Calculated properties

Calculations on MgCaSr$_2$ in #139 with DFT-r2SCAN yield an E$_f$ of -0.01 eV atom⁻¹. With DFT-r2SCAN, we obtain for Ni3Rh13 in Amm2 an E$_f$ of 0.03 eV atom⁻¹. With r²SCAN+U+rVV10, we obtain for NaMnPuCl6 in P-31c an E$_f$ of -2.06 eV atom⁻¹. Calculations on SrMgTiPt2 in I-4m2 with DFT-r2SCAN yield an E$_f$ of -0.82 eV atom⁻¹. Calculations on BaSr3S4 in Cmmm with r²SCAN+rVV10 yield an E$_f$ of -2.46 eV atom⁻¹. With r²SCAN+U, we obtain for Ni$_4$Cu$_3$LaO$_{12}$ in #204 an E$_f$ of -1.21 eV atom⁻¹. With DFT-r2SCAN, we obtain for AlSrSi$_2$ in #164 an E$_f$ of -0.37 eV atom⁻¹. Calculations on Zn$_2$TlF$_5$ in #63 with DFT-r2SCAN yield an E$_f$ of -2.37 eV atom⁻¹. With DFT-r2SCAN, we obtain for Al$_8$Mg$_3$Ba$_3$ in #71 an E$_f$ of -0.19 eV atom⁻¹. Calculations on CuFe$_8$ in #139 with DFT-r2SCAN yield an E$_f$ of 0.04 eV atom⁻¹. With r²SCAN+rVV10, we obtain for Li4Pa3NpTe8 in R-3m an E$_f$ of -1.09 eV atom⁻¹. With DFT-r2SCAN, we obtain for HfAgGe$_2$O$_7$ in #5 an E$_f$ of -2.00 eV atom⁻¹. Calculations on NaEuRhH6 in F-43m with DFT-r2SCAN yield an E$_f$ of -0.57 eV atom⁻¹. With DFT-r2SCAN, we obtain for LaGdTl6 in P4/mmm an E$_f$ of -0.37 eV atom⁻¹. Calculations on Cu$_3$AsTe$_4$ in #121 with r²SCAN+rVV10 yield an E$_f$ of -0.04 eV atom⁻¹. With DFT-r2SCAN, we obtain for Ca$_2$AsH in #129 an E$_f$ of -1.12 eV atom⁻¹. Calculations on Co$_2$Ti$_2$Y in #139 with DFT-r2SCAN yield an E$_f$ of -0.18 eV atom⁻¹. Calculations on RbK3P2O7 in C2221 with DFT-r2SCAN yield an E$_f$ of -2.44 eV atom⁻¹. Calculations on Bi$_{10}$Ca$_{11}$ in #139 with r²SCAN+rVV10 yield an E$_f$ of -0.98 eV atom⁻¹. With DFT-r2SCAN, we obtain for SrMg2Cu2Ge2 in R-3m an E$_f$ of -0.38 eV atom⁻¹. Calculations on Sn$_2$MgY$_6$S$_{14}$ in #143 with DFT-r2SCAN yield an E$_f$ of -1.81 eV atom⁻¹. Calculations on CoLaSi in #14 with DFT-r2SCAN yield an E$_f$ of -0.60 eV atom⁻¹. With r²SCAN+rVV10, we obtain for Bi$_2$GaIn$_5$ in #55 an E$_f$ of 0.07 eV atom⁻¹. With r²SCAN+rVV10, we obtain for GaAg$_2$Cl$_6$ in #15 an E$_f$ of -0.98 eV atom⁻¹.